When Zr3Co6Al2In (Immm) is calculated with r2SCAN, the magnetic moment is 0.25 μB per atom.
When BSi2P (I-42d) (8 GPa) is calculated with HSE06, the calculated smallest direct gap is 0.818 eV.
We ran r2SCAN on molybdenum diboride (P6_3/mmc) and found that its calculated band gap is 0.00 eV. In the lab, MoB2 (phase not stated) shows a band gap of 0 eV (a metal, no gap).
We ran mBEEF on Zr3SeTe5 (P3m1) (under biaxial strain of -1.6% in the (0001) plane) and found that its density of states within about 0.2 eV of the Fermi level is 0.238 states/eV per atom.